Calculated properties

Compound & Space group & Case & Functional & Remark & Result \\
\hline
ordered Hf$_{0.5}$Zr$_{0.5}$O$_2$ & Cmmm, No. 65 & - & LDA & - & computed band gap 3.68 eV \\
Mo1 Ru1 V6 & P4/mmm, No. 123 & - & PET-OMAD-S (machine-learned potential) & - & elastic constant C44 37.27 GPa; Poisson's ratio (Hill average) 0.380; longitudinal speed of sound in a polycrystal 5.931 km/s; transverse speed of sound in a polycrystal 2.613 km/s; elastic Debye temperature 371.9 K \\
Si4Ge3Sn & Cm & -2% biaxial strain in the (001) plane & PET-OMAD-S (machine-learned potential) & without LO-TO splitting & highest zone-center phonon 488 cm-1 \\
Pd2Ni3Sn2 & R-3m & - & r2SCAN+rVV10 & - & density of states within about 0.2 eV of the Fermi level 0.567 states/eV per atom \\
Pb3Se2Te & P21/m & - & MACE-MPA-0 (machine-learned potential) & - & formation energy -0.52 eV/atom \\
RbSrCO3F & P-6m2 & +1% biaxial strain in the (10-10) plane & PBEsol & - & lowest optical phonon at the zone centre (negative if imaginary) 79.30 cm⁻¹; mean electronic relative permittivity 2.434; long-wavelength refractive index (mean over directions) 1.560 \\
Rh2 Ta1 & Cmmm, No. 65 & - & r2SCAN+SOC & - & volume 14.9 Å³/atom \\
Cd3 Se7 Zn4 & R3m, No. 160 & (0001)-plane biaxial strain: -2% & MACE-MPA-0+D3(BJ) (machine-learned potential) & - & volume 24.6 Å³/atom \\